Calculated properties

We ran DFT-PBEsol on chalcopyrite MgGeAs2 and found that its shear modulus is 25 GPa and its Young's modulus is 65 GPa.

We ran r2SCAN+U on MnP3O9 in No. 9 (remark: the magnetic order is undecided) and found that its magnetization M is 0.1 μ_B/atom.

We ran r2SCAN+rVV10 on In2S3 in No. 166 and found that its magnetization M is 0.0 μ_B/atom.

When Rb2Zn3S4 in No. 72 is calculated with derived from HSE06, and from the study of self-trapping (r2SCAN, with the carrier's self-interaction removed), with any spin-orbit correction, the calculated E_g (incl. any SOC shift) − STH level depth is 2.91 eV.

We ran DFT-r2SCAN on KAgTe in No. 194 and found that its crystallographic density D_x is 4.79 g/cm3, its energy relative to the most stable decomposition products is -48 meV per atom and its crystal binding energy relative to isolated atoms is 2.77 eV/atom.

When Ti4CN3 in No. 166 is calculated with DFT-r2SCAN, the bulk modulus is 288 GPa.

We ran DFT-r2SCAN on EuPd2Al3 in P6/mmm (remark: the magnetic order is undecided) and found that its largest atomic magnetic moment is 6.76 μ_B, its saturation magnetic polarisation J_s is 0.76 T, its magnitude of the spin polarisation P at the Fermi energy is 45 % and its E(lowest non-FM order) − E(FM) is 1 meV per magnetic atom.

We ran G0W0@r2SCAN on As4Se2S3 in No. 15 and found that its calculated fundamental band gap from G₀W₀ is 1.64 eV.

We ran DFT-HSE06 on Sm3AuO6 in No. 2 (remark: 4f levels left out) and found that its calculated band gap is 3.5 eV.

We ran DFT-r2SCAN on ZrAgZn in No. 194 and found that its ΔE_f is -0.2 eV/atom.

We ran r2SCAN+rVV10 on the (101) surface of Li2AgSn2 in I41/amd and found that its work function Φ is 4.4 eV.

We ran r2SCANh on La17TmBi6O36 in No. 1 (remark: 4f moments left out) and found that its magnetization M is 0.0 μ_B/atom.

When Ga7Al8PbSb16 in No. 1 is calculated with HSEsol, the magnetization M is 0.0 μ_B/atom.

When the (211) surface plane of V6GaSn in No. 200 is calculated with DFT-r2SCAN, the surface energy γ is 2.1 J m-2.

We ran the study of doping limits (r2SCAN+rVV10, against HSE06's band edges) on CdAlBiTe in No. 160 and found that its n-type doping limit below the conduction band minimum is -0.40 eV.

When interstitial O (O(i)) in β-Si3N4 is calculated with DFT-r2SCAN, the binding energy of a single interstitial O atom is -1.65 eV, the partial atomic volume of a single added O atom is 2.6 Å3 and the O-induced change in net cell magnetic moment (one atom added) is 0.00 μ_B.